Calculated properties

| formula | symmetry | case | functional | remark | maximum zone-center phonon frequency (no LO-TO splitting) [cm-1] |
|---|---|---|---|---|---|
| 1T-titanium(IV) sulfide | - | +2% biaxial strain in the (0001) plane | rev-vdW-DF2 | without LO-TO splitting | 355 |
| Cr3MoO12 | Cmmm | - | PET-OMat-S (machine-learned potential) | without LO-TO splitting | 746 |